Simulation summary

According to r2SCAN, ordered Ca-for-Cu substitution (1 per 16 Cu sites) in copper in Fm$\bar{3}$m (neutral Im-3m Cu$_{15}$Ca cell, [110] uniaxial tensile loading, all other stresses relaxed to zero) has a true stress in tension at 1% strain of 0.99 GPa, a true stress in tension at 2.5% strain of 2.13 GPa, a true stress in tension at 3.8% strain of 2.73 GPa, a true stress in tension at 4.4% strain of 2.90 GPa, a true stress in tension at 5% strain of 3.04 GPa and a true stress in tension at 6.1% strain of 3.12 GPa.
At the RPBE level, tungsten carbide in P$\bar{6}$m2 (WC-type crystal, [2$\bar{1}$$\bar{1}$3] tensile test, cell otherwise free to relax) shows a true stress in tension at 1% strain of 6.58 GPa, a true stress in tension at 2.5% strain of 15.7 GPa, a true stress in tension at 5% strain of 28.7 GPa, a true stress in tension at 7.5% strain of 38.9 GPa, a true stress in tension at 10% strain of 46.4 GPa and a true stress in tension at 12.5% strain of 51.6 GPa.